DFT results

Within DFT (r2SCAN), ScZrCu (I4mm) is found to have a D(EF) of 1.05 per eV per atom.
CsMn2O4 (Pmmn) was studied in r²SCAN+U, where its electron DOS mass mde equals 0.81 m_0, its effective density of states for electrons at T = 300 K equals 1.8e+19 cm⁻³, its energy of the next same-spin conduction band above the lowest conduction band equals 0.00 eV, its ΔE from CBM to opposite-spin CBM equals 0.79 eV, its mh* equals 2.3 m_0 and its hole DOS effective mass equals 2.2 m_0.